When silver indium bismuth chloride (Ag₂InBiCl₆) (R3) is calculated with DFT (PBEsol), the static dielectric constant ε0 is 17.0.
We ran DFT (PBEsol) on Sr3SeTe2 (Immm) and found that its static dielectric constant ε0 is 12.1.
When potassium palladium sulfide (K₂PdS₂) (Cmc2₁) is calculated with r2SCAN meta-GGA, the static dielectric constant ε0 is 8.5.
When In₃YSb₂S₆ (Cm) is calculated with DFT (PBEsol) (remark: doubtful), the static dielectric constant ε0 is 47.1.
We ran r2SCAN meta-GGA on NaZnSeH (R-3m) (-0.75% biaxial strain in the (11-20) plane) and found that its static dielectric constant ε0 is 9.4.
When beryllium cadmium zinc telluride (Be₂CdZn₃Te₆) (P3m1) (+1.5% shear strain between [1-100] and [11-20]) is calculated with r2SCAN meta-GGA, the static dielectric constant ε0 is 9.9.
When unstrained BaWO4 (scheelite, I41/a) is measured, the static permittivity is 8.1 (ceramic, microwave frequency). We ran r2SCAN meta-GGA on scheelite-type BaWO4 (I41/a) (+2% biaxial strain in the (001) plane) and found that its static dielectric constant ε0 is 9.0.
When MgCd3S4 (P-43m) is calculated with r2SCAN meta-GGA, the static dielectric constant ε0 is 8.2.
When Na₂LiInBr₂Cl₄ (P1) is calculated with DFT (PBEsol), the static dielectric constant ε0 is 6.7.
We ran r2SCAN meta-GGA on Ba₃Sr₂N₂S₂ (Cm) (remark: doubtful) and found that its static dielectric constant ε0 is 23.3.
When MgIn₂SiO₆ (R-3) is calculated with DFT (PBEsol), the static dielectric constant ε0 is 21.7.
We ran r2SCAN meta-GGA on Cd₂YPO₆ (R-3) and found that its static dielectric constant ε0 is 27.9.
We ran DFT (PBEsol) on strontium lead fluoride (SrPb₂F₆) (Immm) and found that its static dielectric constant ε0 is 19.9.
We ran r2SCAN meta-GGA on K₄Na₃LiS₂Se₂ (Fmm2) and found that its static dielectric constant ε0 is 8.5.
When GaPbIO6 (P312) (+1% biaxial strain in the (0001) plane, other dimensions held) is calculated with DFT (PBEsol), the static dielectric constant ε0 is 19.2.
When Al₃GaGeSb₂Te (Cm) is calculated with DFT (PBEsol) (remark: doubtful), the static dielectric constant ε0 is 15.1.